Calculated properties

rhombohedral RbRhS2 (rubidium rhodium sulfide) (R-3m, no. 166), (10-11) facet | r²SCAN+rVV10 | γ_surf 0.74 J m-2
tetragonal La2ZnO4 (lanthanum zinc oxide) (P42/ncm, no. 138) | DD-r²SCANH with spin-orbit coupling | DD-r²SCANH direct–fundamental gap difference E_g,dir − E_g 0.00 eV
Ga15TiSn7IrO40 (P1) | r²SCANh | average volume per atom 11.9 Å³ per atom
tetragonal KTa7V2C9 (potassium tantalum vanadium carbide) (P4/mmm, no. 123) | r2SCAN | ΔH_f -0.49 eV atom⁻¹
ilmenite TiNiO3, (10-14) facet, on: cation | r2SCAN (remark: with the H2O split) | E_ad of H2O on a metal(loid) cation -1.22 eV | CO adsorption energy minus H2O adsorption energy on a metal/metalloid cation 0.41 eV
RbC8Te (C2/m) | r²SCAN+rVV10 | density 3.03 g/cm³ | ΔE vs. competing phases 65 meV per atom | atomisation energy per atom 6.64 eV atom⁻¹ | electronic DOS g(E_F) 0.14 per eV per atom
rhombohedral Bi3K4SbO12 (R3, no. 146) | r2SCAN | ΔH_f -1.41 eV atom⁻¹
trigonal Ga4Al5Sb9 (gallium aluminum antimonide) (P3m1, no. 156) | r²SCAN+rVV10 | average volume per atom 28.9 Å³ per atom
hexagonal Tl4In3AlS8 (thallium indium aluminum sulfide) (P63/mmc, no. 194) | HSE06 | calculated band gap 0.85 eV
monoclinic VP2O7 (C2/c, no. 15), (001) facet | r2SCAN | γ_surf 0.83 J m-2
hexagonal HfZr2 intermetallic (P6/mmm, no. 191), (20-21) facet | r2SCAN | γ_surf 1.96 J m-2
tetragonal ThGeS4 (I41/a, no. 88), (101) facet | the study of adsorption in HSE06 (starting from r²SCAN+rVV10's structures) | E_ads of CO (HSE06) -0.51 eV